## Y₂Sc₃Sb₂ (C2/m, monoclinic)
r²SCAN+rVV10 results
total magnetic moment per atom: 0.00 μB per atom

## LiAgBi₂S₄ (P2/m, monoclinic)
r²SCAN shifted to the HSE06 gap results
computed onset–gap separation (E_onset − E_gap): 0.78 eV
optical absorption edge at 10 μm⁻¹ (direct transitions only): 2.42 eV
α_dir(589 nm): 1.7 per μm
η_max of an ideal 0.5 μm thick solar cell (direct transitions only): 11.6 %

## Mn₂Am₂O₇ (Fd3̄m, cubic)
HSE results
computed electronic band gap: 0.00 eV

## CaFeGe₂ (P2₁/m, monoclinic)
r²SCAN results
atomic volume: 19.1 Å³/atom

## CsLaO2 (P63/mmc)
r²SCAN results
me* in the ab plane: 0.51 mₑ
electron m* (∥ c): 0.74 mₑ

## Rb2PdI2Cl2 (Pmm2)
HSE results
computed minimum direct energy gap: 2.17 eV
computed band gap including spin-orbit coupling: 1.84 eV
computed lowest direct bandgap including spin-orbit interaction: 2.08 eV

## BaPbMnS₃ (Cmcm, orthorhombic)
r²SCAN+rVV10 results
E_hull: 76 meV per atom
energy of cohesion: 4.37 eV/atom
volumetric mass density: 5.20 g/cm^3
spin-orbit-corrected formation energy per atom: -1.321 eV/atom

## TiRhPdIn (F4̄3m, cubic)
r²SCAN results
ε1 at 633 nm: 6.2
imaginary relative permittivity (2nk) at 633 nm: 15